## CoW (space group P-6m2)
PBEsol results
formation energy: 0.2 eV atom⁻¹